We ran DFT-r2SCAN on Li migration by the interstitial mechanism in monoclinic HfO2 (space group P21/c) (path: the lowest for long-range travel within one plane, charge +1) (remark: not checked against measurements) and found that its lowest eigenvalue of the saddle-point elastic dipole tensor relative to the orientation-averaged ground state (positive for lattice expansion) is -5.3 eV, its middle eigenvalue of ΔP = P_saddle − ⟨P_ground state⟩, with ⟨ ⟩ the average over orientations (positive for lattice expansion) is 7.7 eV and its largest eigenvalue of ΔP_ij = P_ij(saddle) − ⟨P_ij(ground state)⟩ averaged over orientations (positive for lattice expansion) is 10.2 eV.
When Ar migration by the interstitial mechanism in 3C-SiC (space group F-43m) (path: the lowest for long-range travel, charge 0) is calculated with DFT-r2SCAN (remark: not checked against measurements), the lowest eigenvalue of the saddle-point elastic dipole tensor relative to the orientation-averaged ground state (positive for lattice expansion) is -13.0 eV, the middle eigenvalue of ΔP = P_saddle − ⟨P_ground state⟩, with ⟨ ⟩ the average over orientations (positive for lattice expansion) is 2.3 eV and the largest eigenvalue of ΔP_ij = P_ij(saddle) − ⟨P_ij(ground state)⟩ averaged over orientations (positive for lattice expansion) is 23.9 eV.